Computed values

Ni6NbSc (P-6m2) was studied in DFT-r2SCAN, where its atomic volume equals 12.1 Å3/atom.
Within DFT-r2SCAN, the (201) surface of NaSr5Mn6O18 (Cmc21) is found to have a surface energy σ of 0.99 J/m2.
Zr2In2Si3Te (Cmcm) was studied in r²SCAN+rVV10, where its formation energy equals -0.59 eV per atom.
Within DFT-r2SCAN, CaNi35Zn22Ge6 (Cmmm) is found to have a shear modulus G of 54 GPa and an elastic modulus (E) of 145 GPa.
ZrNiSn (P-62m) was studied in DFT-r2SCAN, where its formation energy E_f of the most favorable swap defect between two different elements equals 1.51 eV.
Ni16Dy6Si7 (Pmm2) was studied in DFT-r2SCAN, where its shear modulus G equals 51 GPa and its elastic modulus (E) equals 136 GPa.
Pt8Ba16O23Se (Amm2) was studied in DFT-r2SCAN, where its atomic volume equals 18.3 Å3/atom.
Within DFT-r2SCAN, GeAs2O5 (P21) is found to have a mass density of 3.73 g/cm³ and an E_coh of 4.39 eV per atom.
BiMg16Si7O31F (R3m) was studied in r²SCAN0, where its net magnetization equals 0.00 μ_B/atom.
Ga7Co8Ge5 (P3m1) was studied in DFT-r2SCAN, where its shear modulus G equals 79 GPa and its elastic modulus (E) equals 205 GPa.
LiPtTe (P-3m1) was studied in r²SCAN+D4, where its atomic volume equals 20.6 Å3/atom.
Os6Ti2Sc6SrBaSb2 (P4mm) was studied in DFT-r2SCAN, where its line resistivity at 8 nm linewidth and 300 K (square cross-section, r2SCAN) equals 44.9 uOhm cm.
AlGaTe2 (Cm) was studied in r²SCAN+rVV10, where its mass density equals 4.71 g/cm³, its energy above the lowest-energy combination of other phases equals -4 meV per atom and its E_coh equals 3.39 eV per atom.
Th3As4 (I-43d) was studied in DFT (LDA), where its atomic volume equals 23.8 Å3/atom.
Nd3CsTe4 (P6_3/mmc) was studied in r²SCAN+rVV10, where its shear modulus G equals 17 GPa and its elastic modulus (E) equals 46 GPa.
Cu16Zn8ThGe7S32 (Cm) was studied in B3LYP, where its mass density equals 4.27 g/cm³.